Calculations on rhombohedral CaMgTe2 (R-3m, no. 166) with DFT (r2SCAN) yield a density of 4.53 g/cm³, an energy above competing phases of 52 meV/atom and a cohesive energy of 3.52 eV/atom.

With DFT (r2SCAN), we obtain for monoclinic Mn3CoP4 (Pm, no. 6) a density of 5.96 g/cm³, an energy above competing phases of 26 meV/atom, a cohesive energy of 4.04 eV/atom and a states at Fermi level of 0.23 per eV per atom.

With vdW-DF-cx, we obtain for Bi2Po3 (R-3m) a density of 9.64 g/cm³, an energy above competing phases of -28 meV/atom and a states at Fermi level of 0.01 per eV per atom.

Calculations on tetragonal K6Co2O5 (P42/mnm, no. 136) with r2SCAN+rVV10 yield a density of 2.89 g/cm³, an energy above competing phases of 14 meV/atom and a cohesive energy of 3.66 eV/atom.

Calculations on hexagonal CaLaPt8B2 (P6/mmm, no. 191) with DFT (r2SCAN) yield a density of 14.88 g/cm³, an energy above competing phases of -22 meV/atom, a cohesive energy of 6.15 eV/atom and a states at Fermi level of 0.31 per eV per atom.

Calculations on monoclinic FeSbO2F2 (C2/c, no. 15) with r2SCAN+U yield a density of 5.17 g/cm³ and an energy above competing phases of -3 meV/atom.

Calculations on monoclinic Mn3(PO4)2 (P21/c, no. 14) with r2SCAN+U yield a density of 3.75 g/cm³ and an energy above competing phases of -24 meV/atom. In experiments on Mn3(PO4)2 (phase not stated), the density is 3.798 g/cm³ (X-ray cell).

Calculations on C3H5NS2 (P-1) with r2SCAN+rVV10 yield a density of 1.67 g/cm³, an energy above competing phases of 146 meV/atom and a cohesive energy of 4.24 eV/atom.

Calculations on monoclinic SrCa3Hf4O12 (Pm, no. 6) with DFT (r2SCAN) yield a density of 7.14 g/cm³, an energy above competing phases of 8 meV/atom and a cohesive energy of 7.02 eV/atom.

With DFT (r2SCAN), we obtain for cubic ZrMo7 (Im-3m, no. 229) a density of 9.77 g/cm³, an energy above competing phases of 52 meV/atom, a cohesive energy of 5.63 eV/atom and a states at Fermi level of 0.50 per eV per atom.

With DFT (r2SCAN), we obtain for tetragonal Li3SrCuN2 (I41md, no. 109) a density of 3.52 g/cm³, an energy above competing phases of 18 meV/atom and a cohesive energy of 3.35 eV/atom.

Calculations on monoclinic BaCuB2O5 (C2, no. 5) with r2SCAN+U yield a density of 4.24 g/cm³ and an energy above competing phases of 13 meV/atom.

Calculations on cubic Fe3Sn (Pm-3m, no. 221) with DFT (r2SCAN) yield a density of 8.49 g/cm³, an energy above competing phases of 92 meV/atom, a cohesive energy of 4.22 eV/atom and a states at Fermi level of 0.39 per eV per atom.

With DFT (r2SCAN), we obtain for orthorhombic Y4NiGe8 (Pmm2, no. 25) a density of 6.28 g/cm³, an energy above competing phases of 16 meV/atom, a cohesive energy of 4.71 eV/atom and a states at Fermi level of 0.31 per eV per atom.

With DFT (r2SCAN), we obtain for orthorhombic FeUO4 (Pbcn, no. 60) a density of 7.94 g/cm³, an energy above competing phases of 17 meV/atom and a cohesive energy of 6.32 eV/atom.

With DFT (r2SCAN), we obtain for monoclinic FeRhS4 (P21/c, no. 14) a density of 5.54 g/cm³, an energy above competing phases of 64 meV/atom, a cohesive energy of 4.13 eV/atom and a states at Fermi level of 0.46 per eV per atom.

Calculations on BaSi4O9 (P-6c2) with r2SCAN+rVV10 yield a density of 3.83 g/cm³, an energy above competing phases of -5 meV/atom and a cohesive energy of 6.52 eV/atom.

With DFT (r2SCAN), we obtain for Ti3InC2 MAX phase a density of 5.84 g/cm³, an energy above competing phases of -16 meV/atom, a cohesive energy of 6.17 eV/atom and a states at Fermi level of 0.27 per eV per atom.

With r2SCAN+rVV10, we obtain for tetragonal RbCuTe (P4/nmm, no. 129) a density of 5.36 g/cm³, an energy above competing phases of 96 meV/atom and a cohesive energy of 3.08 eV/atom.

Calculations on EuGe2-type CaSi2 (P-3m1, no. 164) with DFT (r2SCAN) yield a density of 2.49 g/cm³, an energy above competing phases of 20 meV/atom, a cohesive energy of 4.22 eV/atom and a states at Fermi level of 0.16 per eV per atom. Experiment gives CaSi2 (R-3m) a density of 2.5 g/cm³ (298 K).

With DFT (r2SCAN), we obtain for hexagonal Sc2ZnN (P63/mmc, no. 194) a density of 4.46 g/cm³, an energy above competing phases of 165 meV/atom, a cohesive energy of 4.71 eV/atom and a states at Fermi level of 0.60 per eV per atom.

Calculations on ScCuSi (P-62m) with DFT (r2SCAN) yield a density of 4.90 g/cm³, an energy above competing phases of -46 meV/atom, a cohesive energy of 4.89 eV/atom and a states at Fermi level of 0.16 per eV per atom. Experiment gives ScCuSi (P-62m) a density of 4.85 g/cm³ (Fe2P type, X-ray density, X-ray powder diffraction).

With DFT (r2SCAN), we obtain for hexagonal LaAg2Al3 (P6/mmm, no. 191) a density of 6.07 g/cm³, an energy above competing phases of -14 meV/atom, a cohesive energy of 3.82 eV/atom and a states at Fermi level of 0.29 per eV per atom.

Calculations on orthorhombic HfMnAl (Imma, no. 74) with DFT (r2SCAN) yield a density of 8.64 g/cm³, an energy above competing phases of 1 meV/atom, a cohesive energy of 4.78 eV/atom and a states at Fermi level of 0.72 per eV per atom.